beta-Si3N4, Na replacing Si by DFT-r2SCAN (remark: this charge state isn't settled) → distance from the Na atom to its nearest neighbour, N (charge -2) 2.21 Å, displacement of the Na atom from the lattice site (charge -2) 2.01 Å, distance from the Na atom to its nearest neighbour, N (charge -3) 2.05 Å, displacement of the Na atom from the lattice site (charge -3) 0.14 Å
monoclinic Al7 Ga1 N8 [Cm, No. 8], interstitial Na atom, an ordered alloy by DFT-HSE06 → distance from the Na atom to its nearest neighbour, N (charge +1) 2.10 Å